| Formula | Space group | Case | Method | Remark | Work function [eV] |
|---|---|---|---|---|---|
| monoclinic Ag<sub>4</sub>Al<sub>7</sub> | C2/m | (001) surface plane, slab thickness = 19.7 Å | PBEsol | - | 4.3 |
| monoclinic Ba<sub>2</sub>GaSnAs | P2<sub>1</sub>/m | (100) surface plane, slab thickness = 7.5 Å | r²SCAN | - | 2.9 |
| MoVC2 | P-3m1 | (10-10) surface, 7.4 Å film | HLE17 | - | 5.3 |
| orthorhombic ScTiIr | Pnma | (001) surface plane, slab thickness = 7.7 Å | r²SCAN | - | 3.2 |
| Hf3Si | Pm-3m | (111) surface, 4.9 Å film | PBEsol | - | 4.2 |
| hexagonal Nb<sub>4</sub>AlGeC<sub>2</sub> | P-6m2 | (11-20) surface plane, slab thickness = 4.7 Å | PBEsol | - | 3.9 |
| orthorhombic Pd<sub>2</sub>B | Pnnm | (010) surface plane, slab thickness = 5.1 Å | optB88-vdW | - | 4.8 |
| ordered Ge<sub>0.4</sub>Si<sub>0.6</sub>C | - | two-dimensional structure | HSE06 | doubtful | 4.5 |